An N vacancy (0.3 Å outside the electrode's outer plane; nearest its centre are O at 1.1 Å, Ta at 2.0 Å and Ta at 2.1 Å) in a stack of TaN(001)/a-HfO₂/TaN(001) (+4.8 O/nm²) was studied in PBEsol on r2SCAN geometries (remark: atoms' shifts narrowly missed their lab check; one small model of the interface; the stack has a lower, rebuilt form; includes a wider rearrangement of the stack; atoms move off their sites), where its initial-state N 1s binding-energy shift caused by the defect (one atom 3.2 Å from the defect's centre, the lower in value of 2 sorts there) equals -0.27 eV, its initial-state N 1s binding-energy shift caused by the defect (one atom 3.2 Å from the defect's centre, the higher in value of 2 sorts there) equals 0.06 eV, its initial-state N 1s binding-energy shift caused by the defect (one atom 3.3 Å from the defect's centre) equals -0.08 eV and its initial-state N 1s binding-energy shift caused by the defect (mean over 2 atoms 3.4 Å from the defect's centre) equals 0.03 eV.